Simulation summary

Task: estimate the LDA result for ordered PtSSe0.5Te0.5 in Cm.
Answer: density of states within about 0.2 eV of the Fermi energy 0.242 states/eV per atom

Task: estimate the HSE06 result for CrGaB2O6 in R-3 (↑↑↓).
Answer: computed VBM–CBM gap 5.19 eV